Cr1 O4 Pd1 (Cmcm) | HSE06 | theoretical band gap: 1.75 eV
AuCl (gold(I) chloride) (P4_2/ncm) | r2SCAN+D4 | formation energy: -0.31 eV per atom; vs experimental value: AuCl (I41/amd): formation enthalpy -35.2 kJ/mol, or -0.182 eV/atom (298 K)
Be3 Cu1 Ir2 (P-3m1) | r²SCAN | magnetic moment: 0.00 μB per atom
N1 O1 Te2 Th2 (Immm) | optB86b-vdW | magnetic moment: 0.00 μB per atom
Cr2 F6 Rb1 (C2/c) | r2SCAN+U | volume: 15.5 Å³ per atom
Cl3 Cr1 K1 (P2_1/c) | r2SCAN+U+rVV10 | density: 2.74 g/cm³ | energy above competing phases: -30 meV/atom
Tl4Ag2Se3 (C2/m) | r²SCAN | volume: 27.8 Å³ per atom
Sr4FeO5 (Pmn21) | r2SCAN+U | magnetic moment: 0.00 μB per atom
Cu1 Mo3 Ni6 (Pmmm) | PBE | magnetic moment: 0.00 μB per atom
Br1 Fe1 K1 La1 O3 (P4/nmm) | r2SCAN+U+rVV10 | formation energy: -2.38 eV per atom
TiFeH6 (F-43m) | PBE | volume: 6.5 Å³ per atom
YbIF (P4/nmm) | PBE | magnetic moment: 0.00 μB per atom
NaSnF3 (sodium trifluorostannate) (R-3) | r²SCAN | bulk modulus: 9 GPa
F6 Ge1 Li1 Na1 (P-31c) | r2SCANh | volume: 11.7 Å³ per atom
Pd6Sn2Ge (P-62m), no spin | r²SCAN | density: 10.66 g/cm³ | cohesive energy: 4.44 eV/atom | states at Fermi level: 0.20 per eV per atom
Eu2TiO4 (I4/mmm) | PBE | volume: 13.5 Å³ per atom